{"formula": "SrPd6Ge4", "sg": "P-6m2", "xc": "DFT (r2SCAN)", "elastic constant (C11) [GPa]": 192, "elastic constant (C12) [GPa]": 111, "elastic constant (C13) [GPa]": 114, "elastic constant (C33) [GPa]": 161, "elastic constant (C44) [GPa]": 47.7}
{"formula": "YCo2As2", "sg": "I4/mmm", "xc": "DFT (r2SCAN)", "elastic constant (C11) [GPa]": 238, "elastic constant (C12) [GPa]": 67.1, "elastic constant (C13) [GPa]": 92.5, "elastic constant (C33) [GPa]": 197, "elastic constant (C44) [GPa]": 78.9, "elastic constant (C66) [GPa]": 66.6}
{"formula": "Mg3Zr13", "sg": "Amm2", "xc": "DFT (r2SCAN)", "elastic constant (C11) [GPa]": 135, "elastic constant (C12) [GPa]": 47.5, "elastic constant (C13) [GPa]": 54.4, "elastic constant (C22) [GPa]": 146, "elastic constant (C23) [GPa]": 52.6, "elastic constant (C33) [GPa]": 133}
{"formula": "Ag2HgGeTe3S", "sg": "Cm", "xc": "r²SCAN+rVV10", "elastic constant (C11) [GPa]": 44.6, "elastic constant (C12) [GPa]": 28.6, "elastic constant (C13) [GPa]": 36.1, "elastic constant (C22) [GPa]": 65.5, "elastic constant (C23) [GPa]": 33.3, "elastic constant (C33) [GPa]": 47.5}
{"formula": "YTiF7", "sg": "P21/c", "xc": "DFT (r2SCAN)", "elastic constant (C11) [GPa]": 111, "elastic constant (C12) [GPa]": 30.0, "elastic constant (C13) [GPa]": 45.8, "elastic constant (C22) [GPa]": 76.7, "elastic constant (C23) [GPa]": 39.6, "elastic constant (C33) [GPa]": 108}
{"formula": "ScHf2", "sg": "C2/c", "xc": "DFT (r2SCAN)", "elastic constant (C46) [GPa]": 0.8}
{"formula": "Ti5S8", "sg": "Pm", "xc": "r²SCAN+rVV10", "elastic constant (C46) [GPa]": -1.1}
{"formula": "Sr2MnGaO5", "sg": "Ima2", "xc": "r²SCAN+U", "elastic constant (C44) [GPa]": 67.4, "elastic constant (C55) [GPa]": 66.6, "elastic constant (C66) [GPa]": 71.2}
{"formula": "MnSe2O5", "sg": "Pbcn", "xc": "r²SCAN+U", "elastic constant (C11) [GPa]": 94.1, "elastic constant (C12) [GPa]": 38.9, "elastic constant (C13) [GPa]": 49.4, "elastic constant (C22) [GPa]": 107, "elastic constant (C23) [GPa]": 40.9, "elastic constant (C33) [GPa]": 72.5}
{"formula": "ferroelectric CsH2PO4", "xc": "DFT (r2SCAN)", "elastic constant (C46) [GPa]": -2.0}
{"formula": "Hg2AsCl2", "sg": "C2/m", "xc": "r²SCAN+rVV10", "elastic constant (C46) [GPa]": -2.8}
{"formula": "CuAl2CrTi2S8", "sg": "Cm", "xc": "DFT (r2SCAN)", "elastic constant (C44) [GPa]": 40.1, "elastic constant (C55) [GPa]": 43.7, "elastic constant (C66) [GPa]": 46.7, "elastic constant (C15) [GPa]": -7.8, "elastic constant (C25) [GPa]": 8.4, "elastic constant (C35) [GPa]": 0.7}